Computed values

Crystal	Space group	Case	Theory	Remark	Result
trigonal TiNb3Sn2C2	P3m1, #156	Pd_i	r²SCAN	-	binding energy of one added Pd atom -2.47 eV; volume that one added Pd atom takes up 20.3 Å³; change of the cell's net moment with one Pd atom added 0.00 μB
orthorhombic Ni3B	Pnma, #62	Pd_i	r²SCAN	with one Ni atom pushed out of its site, with the framework broken	binding energy of one added Pd atom -2.95 eV
MgHg3Te4	P-43m	interstitial Pd	r2SCAN+rVV10	-	binding energy of one added Pd atom -0.62 eV; volume that one added Pd atom takes up -2.5 Å³; change of the cell's net moment with one Pd atom added 0.00 μB
orthorhombic ZnZr6N4	Cmcm, #63	Pd_i	r²SCAN	with one Zn atom pushed out of its site, with the framework broken	binding energy of one added Pd atom -3.84 eV
trigonal BaLa8CoSi6O26	P3, #143	Pd_i	r2SCAN+U	-	binding energy of one added Pd atom -1.66 eV; volume that one added Pd atom takes up 13.0 Å³; change of the cell's net moment with one Pd atom added 0.00 μB